DFT results

Within binary-encounter-Bethe (BEB) theory on Hartree-Fock orbitals with an ωB97M-V threshold, gaseous Ru(allyl)I(CO)2 (name: (allyl)dicarbonyliodoruthenium) (remark: not checked against measurements; Hartree-Fock's electronic state may differ from DFT's) is found to have a total electron-impact ionization cross section at 8 eV of 0.00943 Å², a total electron-impact ionization cross section at 10 eV of 0.930 Å², a total electron-impact ionization cross section at 12 eV of 2.38 Å², a total electron-impact ionization cross section at 15 eV of 4.90 Å², a total electron-impact ionization cross section at 20 eV of 8.99 Å² and a total electron-impact ionization cross section at 30 eV of 15.5 Å².
gaseous CuCp(PMe3) (name: (cyclopentadienyl)(trimethylphosphine)copper) was studied in binary-encounter-Bethe (BEB) theory on Hartree-Fock orbitals with an ωB97M-V threshold (remark: not checked against measurements; Hartree-Fock's electronic state may differ from DFT's), where its total electron-impact ionization cross section at 8 eV equals 0.489 Å², its total electron-impact ionization cross section at 10 eV equals 1.49 Å², its total electron-impact ionization cross section at 12 eV equals 2.50 Å², its total electron-impact ionization cross section at 15 eV equals 4.31 Å², its total electron-impact ionization cross section at 20 eV equals 8.77 Å² and its total electron-impact ionization cross section at 30 eV equals 16.1 Å².
Within binary-encounter-Bethe (BEB) theory on Hartree-Fock orbitals with an ωB97M-V threshold, gaseous InMe(OSiMe3) (name: methyl(trimethylsiloxo)indium) (remark: not checked against measurements) is found to have a total electron-impact ionization cross section at 8 eV of 0.0656 Å², a total electron-impact ionization cross section at 10 eV of 0.370 Å², a total electron-impact ionization cross section at 12 eV of 0.955 Å², a total electron-impact ionization cross section at 15 eV of 2.59 Å², a total electron-impact ionization cross section at 20 eV of 7.23 Å² and a total electron-impact ionization cross section at 30 eV of 13.6 Å².
gaseous LaBr (name: lanthanum monobromide) was studied in binary-encounter-Bethe (BEB) theory on Hartree-Fock orbitals with an ωB97M-V threshold (remark: not checked against measurements; its ionization threshold is unsure; Hartree-Fock's electronic state may differ from DFT's; a ground state's spin is unsure; spin-contaminated), where its total electron-impact ionization cross section at 8 eV equals 2.23 Å², its total electron-impact ionization cross section at 10 eV equals 3.67 Å², its total electron-impact ionization cross section at 12 eV equals 5.17 Å², its total electron-impact ionization cross section at 15 eV equals 7.42 Å², its total electron-impact ionization cross section at 20 eV equals 9.78 Å² and its total electron-impact ionization cross section at 30 eV equals 11.7 Å².